Computed values

Ti₃FeRh₂ [No. 65] by r²SCAN => Ti 3d PDOS at E_F (states/eV/Ti atom) 0.83, Fe 3d PDOS at E_F (states/eV/Fe atom) 0.47, Rh 4d PDOS at E_F (states/eV/Rh atom) 0.42
Sr₂ZnSn₃ [No. 25] by r²SCAN => Sr 4d PDOS at E_F (states/eV/Sr atom) 0.47, Zn 3d PDOS at E_F (states/eV/Zn atom) 0.007, Sn 5s PDOS at E_F (states/eV/Sn atom) 0.080, Sn 5p PDOS at E_F (states/eV/Sn atom) 0.28
Fe3Au2 [I4/mmm] by r²SCAN => Fe 3d PDOS at E_F (states/eV/Fe atom) 0.46, Au 5d PDOS at E_F (states/eV/Au atom) 0.075
WNiP2 [P63/mmc] by r²SCAN => W 5d PDOS at E_F (states/eV/W atom) 0.30, Ni 3d PDOS at E_F (states/eV/Ni atom) 0.30, P 3p PDOS at E_F (states/eV/P atom) 0.12